DFT results

According to ωB97X-D3(BJ), gaseous Sb(NEtMe)2(OH)⁻ (doublet, anion of: bis(ethylmethylamido)(hydroxo)antimony) (remark: the ion is at best metastable) has a distance from the Sb centre to the nearest ligand N atom of 2.052 Å, a maximum centre-to-ligand Sb–N distance of 2.194 Å, a Sb–O interatomic distance of 2.171 Å, an angle between two Sb–N bonds of 85 °, a θ_min(N–Sb–O) of 84 ° and a maximum bond angle θ(N-Sb-O) of 156 °.